DFT results

[r2SCAN broken-symmetry total energies] NV⁻ in 3C-SiC with cap Ge at (+1, +1, 0)% strain, 1.8% ¹³C and 1.6% ²⁹Si: E_S − E_T = 0.17 eV
[r2SCAN with broken-symmetry determinants] NV⁻ in strained 3C-SiC (3 back-site Sn atoms, ε = (−2, −2, −2)%, [¹³C] = 3.9%, [²⁹Si] = 0.5%): E_S − E_T = 0.19 eV
[r2SCAN with broken-symmetry determinants] negative NV centre in a diamond crystal under (0, 0, +1.5) percent strain: E_S − E_T = 0.29 eV